Computed values

Crystal	Space group	System	Functional	Remark	Result
NiAgGa₄	P4/mmm, No. 123	under uniaxial strain of -3% in the [001] direction	PBEsol+DMFT	-	calculated electronic band gap 0.0 eV
Sr₂B₂SiO₇	P-42₁m, No. 113	-	DFT (r2SCAN)	doubtful	directional harmonic mean hole mass ⟨1/m_h*⟩⁻¹ 5.086 mₑ